{"compound": "the gas-phase oxygen transfer Ru(C6H6) + N2O → RuO(C6H6) + N2", "method": "transition-state theory with Eckart tunneling on PBE0-D3(BJ)//ωB97X-D3(BJ) (ωB97X-V for some structures)", "remark": "the same calculation in ωB97M-V missed its lab check on rates; needs a change of spin, so may be far slower; overstated, as the saddle lies below the reactants; a path in another spin may be far faster", "log10 of the rate constant in cm³ molecule⁻¹ s⁻¹ (100 °C, singlet path, high-pressure limit)": -12.6, "log10 of the rate constant in cm³ molecule⁻¹ s⁻¹ (200 °C, singlet path, high-pressure limit)": -12.9, "log10 of the rate constant in cm³ molecule⁻¹ s⁻¹ (300 °C, singlet path, high-pressure limit)": -13.1, "log10 of the rate constant in cm³ molecule⁻¹ s⁻¹ (400 °C, singlet path, high-pressure limit)": -13.2}
{"compound": "solid Ga(py)Cl2H", "system": "molecular crystal, SG P-1, 4 f.u./primitive cell", "method": "rev-vdW-DF2", "density [g/cm³]": 1.872}
{"compound": "hydroxylated monoclinic HfO2(-111), with 2.3 terminal OH and 2.3 bridging OH per nm²", "system": "band of the rock of CH3 bonded to Si (the higher in wavenumber of 2 such; 3 modes per cell) at the reacting site after the step O-H* + SiMe2(NMe2)2 → O-SiMe2(NMe2)* + HNMe2, 1.3 nm² cell", "method": "r²SCAN+rVV10", "remark": "such values missed their lab check in r2SCAN+rVV10; the product may have lower forms", "harmonic wavenumber (intensity-weighted mean) [cm-1]": 817, "harmonic wavenumber with D in place of H [cm-1]": 699}
{"compound": "a-Al2O3 with a surface OH coverage of 7.2 per nm²", "system": "full inhibitor layer of (dimethylamino)dimethyl(3,3,3-trifluoropropyl)silane (bound by SiMe2(C2H4CF3)(NMe2) + H* → SiC5H10F3* + C2H7N), A = 1.11 nm², θ = 1.8 molecules nm⁻²", "method": "optB88-vdW//r²SCAN+rVV10", "remark": "r2SCAN+rVV10 missed its lab check on layers' densities and losses; one patch of a glass that a learned potential made; the slab has a lower form", "mean reaction energy per molecule [eV]": -1.43, "reaction energy of putting back the most weakly held molecule [eV]": -1.49}
{"compound": "otherwise clean Si(001)-(2×1) with rebonded SB step edges", "system": "reaction H* + H* → H2(g) (recombinative desorption) at the two atoms of the upper terrace's last dimer (Si-H and Si-H), surface cell area 4.73 nm²", "method": "RPBE//r²SCAN+rVV10", "remark": "not checked against measurements; other bonds change too; the steps were kept buckled, though a level form with spins is lower in some methods", "reaction energy (to the separated products) [eV]": 1.62, "desorption energy of the gaseous product [eV]": -0.01}
{"compound": "clean monoclinic ZrO2(001) surface", "system": "etch step *Zr + *OH + HF(g) → *Zr-F + H2O(g) (HF turning OH into H2O; once the site has reacted with 1 HF), surface unit cell of 1.07 nm²", "method": "transition-state theory on ωB97M-V//r²SCAN+rVV10", "remark": "not checked against measurements; a barrierless path may exist; a lower path may exist; the products lie above the transition state; the surface is metastable, as it has a lower form", "log10 of the rate of crossing the barrier in s⁻¹ (from the gas at 1 Torr, per free site, 250 °C)": 4.0, "log10 of the rate of crossing the barrier in s⁻¹ (from the gas at 1 Torr, per free site, 600 °C)": 3.4, "log10 of the rate constant of crossing the barrier in s⁻¹ (from the adsorbed state, 25 °C)": 2.0, "log10 of the rate constant of crossing the barrier in s⁻¹ (from the adsorbed state, 250 °C)": 6.7, "log10 of the rate constant of crossing the barrier in s⁻¹ (from the adsorbed state, 600 °C)": 9.2}
{"compound": "h-BN-like GaN with 8.33% B substitution on the cation sublattice, layers constrained to be planar", "system": "Ga44B4N48 SQS supercell, one configuration, coherent with wurtzite (0001) at -2% biaxial strain", "method": "r²SCAN+rVV10", "remark": "not checked against measurements", "lattice constant a [Å]": 3.063, "lattice constant c [Å]": 5.658}
{"compound": "amorphous Si3N4 with 4.3 NH2 and 4.3 NH per nm²", "system": "reaction N-H* + WOCl4 → N-WCl4(OH)*, 1.16 nm² cell, gas at 10 Pa", "method": "transition-state theory on rev-vdW-DF2//r²SCAN+rVV10", "remark": "this method missed its lab check on sticking probabilities; includes a surface proton's move; its edge-sharing tetrahedra may be unusually reactive; one patch of a glass that a learned potential made; other bonds change too; the product can fall back, so it assumes a further step that takes 1 s; the slab has a lower form", "log10 of the net rate per site in s⁻¹, ignoring competing reactions (150 °C)": -4.7, "log10 of the net rate per site in s⁻¹, ignoring competing reactions (250 °C)": -3.8, "log10 of the net rate per site in s⁻¹, ignoring competing reactions (350 °C)": -3.9, "log10 of the net rate per site in s⁻¹, ignoring competing reactions (450 °C)": -5.3}